Simulation summary

[TASK] H interstitial defect in the vicinity of the monoclinic HfO₂(001)/a-SiO₂ interface, within amorphous SiO₂, 1.5 Å off interface 1, attached to 1 O in charge state q = +1, to 1 Si in charge state q = -1 (remark: one site in one model; a metastable level in HSE06; the H stays a proton, with its electrons on the stack's own atoms; the same calculation in HSE06 missed its lab check): ε(+1/0) − E_VBM (monoclinic HfO₂) = 4.92 eV, ε(0/-1) − E_VBM (monoclinic HfO₂) = 2.10 eV